Computed values

| crystal | space group | system | theory | remark | result |
|---|---|---|---|---|---|
| Ag3As2K3 | R-3m, no. 166 | S incorporated on the As sublattice (S(As)), site fraction 1/8 | LAK | - | calculated widest gap near the Fermi level 1.510 eV; calculated gap between filled and empty levels 0.000 eV |
| CaWO4 | C2/c | - | r²SCAN | - | lattice constant a 7.430 Å; lattice constant b 11.36 Å; lattice constant c 5.256 Å |
| CaCo5 | P6/mmm | - | BEEF-vdW | - | density of states within about 0.4 eV of the Fermi level 1.405 states/eV per atom; spin polarisation near the Fermi level -79.25 %; largest spin moment on one atom 1.711 μB |
| CoNbRu | - | film, in (11-20) orientation,, thickness: approx. 8 Å | rev-vdW-DF2 | - | density of states within about 0.2 eV of the Fermi level 0.799 states/eV per atom |
| BiVO4 | Pnna | neutral O vacancy (3-fold site), 48-atom cell, from the pure elements | BEEF-vdW | doubtful: it includes the strain energy of another functional's geometry | formation energy 3.43 eV |
| HgGa2Se2 | - | (010) film, about 9 Å thick ({11-20} on the underlying hexagonal axes), with Te for the outermost Se | TASK | - | electron affinity 3.42 eV |
| Zr3Fe2Cu | P4/mmm | - | r2SCAN+rVV10 | - | density of states within about 0.2 eV of the Fermi level 0.546 states/eV per atom |
| NbTa2 | I4/mmm, no. 139 | (100) surface plane, d_slab = 9.8 Å | HISS+SOC | doubtful: it includes the strain energy of another functional's geometry | surface energy 2.63 J/m2 |
| Br6CaCsSb | P312, no. 149 | (11-20) surface plane, d_slab = 11.0 Å | optB88-vdW | - | electron affinity 4.15 eV |
| BiBrCa4Te2 | I4/mmm, no. 139 | (100) surface plane, d_slab = 9.4 Å | HISS+SOC | doubtful: it includes the strain energy of another functional's geometry | surface energy 0.35 J/m2 |
| AlCa3Ir6Nb3Zn2 | F222, no. 22 | - | PBEsol+SOC | - | density of states within about 0.4 eV of the Fermi level 0.595 states/eV per atom; energy of mixing from CaNbIr2Al and CaNbIr2Zn in the I-4m2 structure -4.578 meV/atom |
| ordered LiBSe0.5S1.5 | C2, no. 5 | - | GGA-PBEsol | - | hole mass (harmonic mean over directions) 0.446 m_e; shear modulus (Hill average) 35.02 GPa; Young's modulus (Hill average) 89.72 GPa; highest zone-centre vibration of the computed cell 687.5 cm⁻¹; energy of mixing from LiBSe2 and LiBS2 in the I-42d structure 1.662 meV/atom; Poisson's ratio (Hill average) 0.281 |
| Co2Ni | - | film, in (001) orientation,, around 10 Å thick, {100} surface in the parent cubic setting | HSE | doubtful | spin polarisation near the Fermi level -9.04 % |
| ordered Hf0.75Zr0.25S0.5Se1.5 | P3m1, no. 156 | neutral Se-on-S antisite (Se(S)) (site 2 of 2), 36-atom cell, chemical potentials of the pure elements | optB88-vdW | doubtful: it includes the strain energy of another functional's geometry | formation energy 0.64 eV |
| CInNbV | P-3m1, no. 164 | - | r²SCAN | - | density of states within about 0.4 eV of the Fermi level 0.556 states/eV per atom |
| MgLaAg | P-62m | - | GGA-PBEsol | - | density of states within about 0.4 eV of the Fermi level 0.952 states/eV per atom |